[DFT-r2SCAN] potassium strontium lead chloride (KSr3Pb3Cl13) in R3: G-modulus = 9 GPa, E = 25 GPa
[r2SCAN+rVV10] KBaRh3PtBi4 in P1: cell volume per atom = 24.7 A^3/atom